{"compound": "Si(100)-(2×1) with H-Si-Si-H dimers versus OH-terminated amorphous SiO2 (4.1 groups/nm²)", "system": "initial uptake of B2H6 with no inhibitor, precursor at 10 Pa", "method": "transition-state theory on ωB97M-V//r2SCAN+rVV10 (no better than guessing on published processes)", "remark": "r2SCAN+rVV10 missed its lab check on sticking probabilities; first steps on ideal surfaces, not a film's selectivity; one patch of a glass that a learned potential made; the slab has a lower form; this approach missed its lab check on selectivity; uptake on H-terminated Si may be too low", "log₁₀[r_uptake(H-terminated Si)/r_uptake(SiO2)] at 400 °C": -5.3, "log₁₀[r_uptake(H-terminated Si)/r_uptake(SiO2)] at 500 °C": -4.4, "log₁₀[r_uptake(H-terminated Si)/r_uptake(SiO2)] at 600 °C": -3.7}